## SrAlIO6 (P-31c)
r²SCAN results
rms displacement along one axis at 0 K (Sr): 0.041 Å
rms displacement along one axis at 0 K (Al): 0.044 Å
rms displacement along one axis at 0 K (I): 0.029 Å
rms displacement along one axis at 0 K (O): 0.054 Å

## Fe₂TiO₅ (#15)
r²SCAN+U results
rms displacement along one axis at 0 K (Fe): 0.039 Å
rms displacement along one axis at 0 K (Ti): 0.041 Å
rms displacement along one axis at 0 K (O): 0.054 Å

## Ba3GaS4Cl (Pnma)
r²SCAN+rVV10 results
rms displacement along one axis at 0 K (Ba): 0.042 Å
rms displacement along one axis at 0 K (Ga): 0.042 Å
rms displacement along one axis at 0 K (S): 0.058 Å
rms displacement along one axis at 0 K (Cl): 0.064 Å

## Sr₂CdAs₂ (#36)
r²SCAN+rVV10 results
rms displacement along one axis at 0 K (Sr): 0.045 Å
rms displacement along one axis at 0 K (Cd): 0.042 Å
rms displacement along one axis at 0 K (As): 0.044 Å

## orthorhombic LaGaO₃ (#62)
r²SCAN results
rms displacement along one axis at 0 K (La): 0.033 Å
rms displacement along one axis at 0 K (Ga): 0.034 Å
rms displacement along one axis at 0 K (O): 0.057 Å

## Pr3WO6Cl3 (P63/m)
r²SCAN results
rms displacement along one axis at 0 K (Pr): 0.033 Å
rms displacement along one axis at 0 K (W): 0.026 Å
rms displacement along one axis at 0 K (O): 0.054 Å
rms displacement along one axis at 0 K (Cl): 0.053 Å

## Hf₃Pd₄Bi₂Sb₂ (#121)
r²SCAN results
rms displacement along one axis at 0 K (Hf): 0.031 Å
rms displacement along one axis at 0 K (Pd): 0.036 Å
rms displacement along one axis at 0 K (Bi): 0.031 Å
rms displacement along one axis at 0 K (Sb): 0.034 Å

## K₃Au₃Sb₂ (#166)
r²SCAN+rVV10 results
rms displacement along one axis at 0 K (K): 0.069 Å
rms displacement along one axis at 0 K (Au): 0.045 Å
rms displacement along one axis at 0 K (Sb): 0.042 Å